DFT results

the reaction RhH(CO)3* → RhH(CO)2* + CO* on Rh(111) by rev-vdW-DF2 => r(Rh···O) of the scissile bond in the transition structure 2.68 Å, magnitude of the imaginary vibrational wavenumber at the saddle point, slab kept rigid 67 cm-1, net Bader charge of the adsorbate at the transition state -0.43 e, ΔE$_{ZPE}$‡ for the forward reaction -0.02 eV